r²SCAN predicts that Sc$_{4}$GaCSb (#63) has a mean atomic volume of 20.2 Å3/atom.

r²SCAN gives Mn$_{3}$NiIr$_{4}$ (#47) a mean atomic volume of 13.3 Å3/atom.

r²SCAN gives Sc$_{3}$Zr$_{2}$NbN$_{6}$ (#12) a mean atomic volume of 11.4 Å3/atom.

r²SCAN predicts that CeNpO$_{2}$Te (#107) has a mean atomic volume of 21.2 Å3/atom.

r2SCAN+U gives Ca$_{2}$Fe(BO$_{3}$)$_{2}$ (#12) a mean atomic volume of 10.6 Å3/atom.

r²SCAN predicts that Sc2RuZn (P4/mmm) has a mean atomic volume of 17.5 Å3/atom.

r²SCAN gives NaCuCrS3 (P21/m) a mean atomic volume of 18.3 Å3/atom.

r2SCAN+U predicts that K2MnNb6Cl18 (R-3) has a mean atomic volume of 23.1 Å3/atom.

r²SCAN gives Ba3WO6 (P-1) a mean atomic volume of 17.4 Å3/atom.

r²SCAN gives NiPt2Au (R-3m) a mean atomic volume of 15.0 Å3/atom.

r2SCAN+rVV10 predicts that LiGaHfBr$_{6}$ (#163) has a mean atomic volume of 29.5 Å3/atom.

r²SCAN gives Pd5TlTe (P4/mmm) a mean atomic volume of 17.9 Å3/atom.

r2SCAN+rVV10 predicts that Pb$_{3}$Bi$_{2}$Se$_{6}$ (#166) has a mean atomic volume of 28.9 Å3/atom.

r2SCAN+U predicts that AgCu$_{2}$NiCl$_{6}$ (#2) has a mean atomic volume of 21.0 Å3/atom.

r²SCAN gives BaPdPu$_{2}$S$_{4}$ (#63) a mean atomic volume of 24.2 Å3/atom.

r²SCAN predicts that ScMn2B4 (Immm) has a mean atomic volume of 9.2 Å3/atom.

r2SCAN+rVV10 predicts that LaAgSb (#194) has a mean atomic volume of 26.9 Å3/atom.

r2SCAN+rVV10 gives Li$_{2}$TlInCl$_{6}$ (#148) a mean atomic volume of 26.4 Å3/atom.

r²SCAN predicts that Zr$_{6}$IrZn$_{5}$ (#65) has a mean atomic volume of 18.2 Å3/atom.

r2SCAN+U gives Ba$_{2}$UNbO$_{6}$ (#12) a mean atomic volume of 15.6 Å3/atom.

r²SCAN predicts that Li$_{2}$CaMg$_{2}$Si$_{2}$ (#166) has a mean atomic volume of 19.8 Å3/atom.

r²SCAN predicts that RbAsClF3 (P-1) has a mean atomic volume of 20.6 Å3/atom.

r²SCAN gives Ta$_{2}$NbFe$_{8}$Ga (#156) a mean atomic volume of 13.2 Å3/atom.

r²SCAN predicts that La2MgPd4Si3 (P-4m2) has a mean atomic volume of 18.9 Å3/atom.